{"formula": "LiEu2(CN2)I3", "sg": "Fd-3m", "xc": "r²SCAN+U", "Θ_CW [K]": 5.9}
{"formula": "Ag3Au4Ga", "sg": "I4/mmm", "xc": "r2SCAN", "gold electric field gradient (V_zz) [×10²¹ V/m²]": -6.10, "asymmetry parameter η of the Au EFG tensor": 0.86, "absolute value of the nuclear quadrupole coupling constant of gold [MHz]": 80.7, "highest pure quadrupole resonance frequency of gold [MHz]": 45.1}
{"formula": "Sr8RhAu2", "sg": "C2/m", "xc": "r2SCAN", "gold electric field gradient (V_zz) [×10²¹ V/m²]": -12.0, "asymmetry parameter η of the Au EFG tensor": 0.24, "absolute value of the nuclear quadrupole coupling constant of gold [MHz]": 158, "highest pure quadrupole resonance frequency of gold [MHz]": 79.9}
{"formula": "IrAgZn6", "sg": "Pmm2", "xc": "r2SCAN", "iridium electric field gradient (V_zz) [×10²¹ V/m²]": 7.16, "asymmetry parameter η of the Ir EFG tensor": 0.73, "absolute value of the nuclear quadrupole coupling constant of iridium [MHz]": 141, "highest pure quadrupole resonance frequency of iridium [MHz]": 76.6}
{"formula": "Sr2PtAgN", "sg": "P4/mmm", "xc": "r2SCAN", "luminous transmittance of a 10 nm thick film [%]": 45}
{"formula": "TiCr2Co9", "sg": "R3m", "xc": "r²SCAN with spin–orbit coupling", "orbital moment μ_L of Ti for spins parallel to the a axis [μB]": -0.017}
{"formula": "Ba4AuSbI2", "sg": "P2/m", "xc": "r²SCAN+rVV10", "E_form [eV atom⁻¹]": -1.39}
{"formula": "glassy As21Se15Te64", "xc": "r2SCAN", "static dielectric constant": 20.178}